First-principles data

## single Y atom on freestanding monolayer 1H-MoSe2 with an O_Se substitutional defect in the upper face
RPBE on r²SCAN+rVV10 geometries results
remark: not checked against measurements; from below, a trap on the path costs more to leave; assumes that the spin changes freely
Eb(top→bottom) through the sheet, referenced to the landing site: 2.15 eV
energy barrier for penetration through the sheet from below, measured from the landing site: 1.15 eV

## 6-atom In cluster on the Rh(111) surface, lowest total energy among the structures sampled, no cluster-surface reaction
r²SCAN+rVV10 results
remark: this method missed its lab check; a larger cell may hold a lower, longer shape; the program warned about an electronic state; the slab's magnetism may be an artefact
−E_form per atom of the adsorbed cluster, relative to isolated adatoms (positive = stable): 0.11 eV
E_(N−1) + E1 − EN (adsorbed clusters and isolated adatom): 0.14 eV
binding energy per atom relative to free atoms (positive = bound): 3.84 eV
energy required to break up into separate 4- and 2-atom clusters on the surface: 0.25 eV
energy required to break up into separate 3- and 3-atom clusters on the surface: 0.30 eV